Computed values

- LaAg2ZnF8 (space group P-1): DFT-r2SCAN principal component of the electric field gradient at the silver site 6.83 ×10²¹ V/m², ηQ(Ag) 0.95, principal component of the electric field gradient at the lanthanum site -12.0 ×10²¹ V/m², ηQ(La) 0.99, unsigned quadrupole coupling constant (QCC) of La 59.5 MHz, max. NQR freq. (La) 11.4 MHz
- Y2PdZn16 (space group R3m): DFT-r2SCAN principal component of the electric field gradient at the palladium site -0.50 ×10²¹ V/m², ηQ(Pd) 0.00, unsigned quadrupole coupling constant (QCC) of Pd 7.94 MHz, max. NQR freq. (Pd) 2.38 MHz
- Bi2CaO6 (space group No. 136): DFT-r2SCAN principal component of the electric field gradient at the calcium site 2.37 ×10²¹ V/m², ηQ(Ca) 0.32, unsigned quadrupole coupling constant (QCC) of Ca 2.34 MHz, max. NQR freq. (Ca) 0.496 MHz, principal component of the electric field gradient at the bismuth site -10.2 ×10²¹ V/m², ηQ(Bi) 0.70
- Ti6Ga5Al (space group C2/m): DFT-r2SCAN principal component of the electric field gradient at the aluminum site -2.97 ×10²¹ V/m², ηQ(Al) 0.08, unsigned quadrupole coupling constant (QCC) of Al 10.5 MHz, max. NQR freq. (Al) 3.15 MHz